First-principles data

formula; symmetry; theory; result
SbO(PO4); C2/c, No. 15; r²SCAN with spin-orbit coupling; "spin splitting at the valence edge in r2SCAN 0.000 meV; Rashba coefficient of the valence edge in r2SCAN 0.00 eV Å; spin splitting at the conduction edge in r2SCAN 0.000 meV; Rashba coefficient of the conduction edge in r2SCAN 0.00 eV Å; valley splitting of the valence edge in r2SCAN 0.000 meV"
GaAlWO6; P312, No. 149; r²SCAN with spin-orbit coupling; "spin splitting at the valence edge in r2SCAN 0.000 meV; Rashba coefficient of the valence edge in r2SCAN 0.00 eV Å; spin splitting at the conduction edge in r2SCAN 298 meV; valley splitting of the valence edge in r2SCAN 0.000 meV"
Be3ZnPo2Te2; Pm, No. 6; r²SCAN with spin-orbit coupling; "spin splitting at the valence edge in r2SCAN 21 meV; Rashba coefficient of the valence edge in r2SCAN 0.87 eV Å; share of the valence edge's spins on one axis in r2SCAN 98 %; overall share of the valence edge's spins on one axis in r2SCAN 95 %; spin splitting at the conduction edge in r2SCAN 3 meV"
α-thorium tetrachloride; -; r²SCAN with spin-orbit coupling; "spin splitting at the valence edge in r2SCAN 0.000 meV; Rashba coefficient of the valence edge in r2SCAN 0.00 eV Å; spin splitting at the conduction edge in r2SCAN 0.000 meV; Rashba coefficient of the conduction edge in r2SCAN 0.00 eV Å; valley splitting of the valence edge in r2SCAN 0.000 meV"